Computed values

1. ordered W<sub>0.5</sub>Mo<sub>1.5</sub>N<sub>3</sub> (R3, No. 146): r²SCAN formation enthalpy -0.3 eV atom⁻¹
2. Co<sub>11</sub>F<sub>4</sub>Li<sub>22</sub>O<sub>20</sub> (C2, No. 5): r²SCAN+U formation enthalpy -1.8 eV atom⁻¹
3. B<sub>2</sub>Ga<sub>3</sub>Nb (C2, No. 5): r²SCAN density 6.24 g cm⁻³, E<sub>compound</sub> − E<sub>competing</sub> phases 54 meV per atom, atomization energy per atom 4.88 eV atom⁻¹, density of states at the Fermi energy 0.22 per eV per atom
4. AlAs<sub>4</sub>Mn<sub>3</sub>Mo (Pmn2<sub>1</sub>, No. 31): r²SCAN+rVV10 density 6.20 g cm⁻³, E<sub>compound</sub> − E<sub>competing</sub> phases 116 meV per atom, atomization energy per atom 3.94 eV atom⁻¹, density of states at the Fermi energy 0.41 per eV per atom
5. CuCr3S5 (Pna21): HSE calculated bandgap energy 1.1 eV
6. CrN<sub>3</sub>Ti<sub>2</sub> (Immm, No. 71): GGA-PBEsol bulk modulus 293 GPa
7. CoGa2VTe6 (P21/m): r²SCAN+rVV10 largest site-resolved magnetic moment 2.35 μ_B, magnetization 0.00 T, Fermi-level spin polarization magnitude 0.00 %, E(lowest non-FM order) − E(FM) -27 meV per magnetic atom
8. Bi<sub>2</sub>CdS<sub>4</sub> (C2/m, No. 12), no spin: r²SCAN+rVV10 V/N 24 Å³/atom
9. Ti3Pt5 (Amm2): r²SCAN magnetic moment per atom 0.0 μB/atom
10. BaBi<sub>4</sub>Cd<sub>2</sub>Mg<sub>3</sub> (P-3m1, No. 164): r²SCAN V/N 31 Å³/atom
11. BGaMn (I4/mmm, No. 139): r²SCAN V/N 12 Å³/atom
12. LiZnAs (P4/nmm): r²SCAN relative energy of the MgAgAs-type (half-Heusler) polymorph -75 meV per atom
13. Sr2Sc2O5 (Imma): r²SCAN V/N 15 Å³/atom
14. PtSi2P4 (C2/m), no spin: r²SCAN+rVV10 formation enthalpy -0.4 eV atom⁻¹
15. Ni2FeF7 (C2221): r²SCAN+U calculated E<sub>g</sub> (direct) 3.24 eV
16. AgFeLiNbO<sub>5</sub> (P31m, No. 157): a learned potential, on a structure that the potential relaxed and DFT didn't volume after relaxation with a machine-learning interatomic potential instead of DFT 12.39 Å³/atom, energy of formation ΔE<sub>f</sub> from a machine-learned interatomic potential at the geometry optimized with that potential rather than DFT -1.958 eV atom⁻¹, ML-potential decomposition energy (negative if stable, structure relaxed by the potential and not by DFT) 112 meV per atom